Computed values

the study of a defect (r²SCAN+rVV10, against HSE06's band edges) predicts that a H interstitial defect (Hᵢ) in Ga₂TeSe (space group R3m) has a ΔHf of the defect at EF = E_VBM + Eg/2 in its most favorable growth limit of 1.48 eV.
the study of a defect (r²SCAN+rVV10, against HSE06's band edges, with one trapped carrier's self-interaction removed) predicts that a substitutional P impurity at the S site (PS) in zinc-blende ZnS (space group F4̄3m) has a ΔHf of the defect at EF = E_VBM + Eg/2 in its most favorable growth limit of 0.61 eV.
the study of a defect (r²SCAN+rVV10, against HSE06's band edges) predicts that Li on Mg's site in NiAs-type MgTe (space group P63/mmc) has a ΔHf of the defect at EF = E_VBM + Eg/2 in its most favorable growth limit of 0.02 eV.
the study of a defect (r²SCAN, against HSE06's band edges, with one trapped carrier's self-interaction removed) gives Zn on Ga's site in In2Ga4O9 (space group P-3c1) a ΔHf of the defect at EF = E_VBM + Eg/2 in its most favorable growth limit of 1.31 eV.
the study of a defect (r²SCAN+rVV10, against HSE06's band edges) predicts that a H interstitial defect (Hᵢ) in Be₂GaAlSbAsTe₂ (space group P2₁) has a ΔHf of the defect at EF = E_VBM + Eg/2 in its most favorable growth limit of 1.39 eV.
the study of a defect (r²SCAN, against HSE06's band edges, with one trapped carrier's self-interaction removed) gives interstitial Cu in Be3N2 (space group P63/mmc) a ΔHf of the defect at EF = E_VBM + Eg/2 in its most favorable growth limit of 5.94 eV and an E_f(Cu_i) at EF = E_VBM + Eg/2 with μ_Cu at its elemental value of 5.94 eV.
the study of a defect (r²SCAN, against HSE06's band edges) predicts that a F interstitial defect (Fᵢ) in TiGe₂O₆ (space group P4₂/mnm) has a ΔHf of the defect at EF = E_VBM + Eg/2 in its most favorable growth limit of 4.06 eV and an E_f(F_i) at EF = E_VBM + Eg/2 with μ_F at its elemental value of 1.37 eV.
the study of a defect (r²SCAN+rVV10, against HSE06's band edges, with one trapped carrier's self-interaction removed) gives a substitutional Sb impurity at the Te site (SbTe) in KMg₂HTe₂ (space group P4/mmm) a ΔHf of the defect at EF = E_VBM + Eg/2 in its most favorable growth limit of 0.87 eV.